First-principles data

crystal & symmetry & case & functional & remark & log10 of the vacancies per host atom needed to trap half of the Br (100 °C) & log10 of the vacancies per host atom needed to trap half of the Br (400 °C) & log10 of the vacancies per host atom needed to trap half of the Br (800 °C) \\
\hline
dititanium nitride (Ti2N) & P4_2/mnm & bromine trapped by the nitrogen vacancy & RPBE on rescaled r2SCAN geometries & not checked against measurements & -23.9 & -13.0 & -7.9 \\